Computed values

## amorphous InGaZnO4, O atom (bonded to 2 Ga and 1 Zn; 3.77 Å from the defect) at interstitial H (charge +1; as a hydroxyl; nearest metals In at 2.6 Å, In at 2.7 Å, Ga at 3.0 Å, Ga at 3.0 Å and Zn at 3.4 Å)
DFT-r2SCAN results
remark: such values missed their lab check; a learned potential made the glass
¹⁷O NMR quadrupolar coupling parameter C_Q: 4.49 MHz
electric-field-gradient (EFG) asymmetry η: 0.55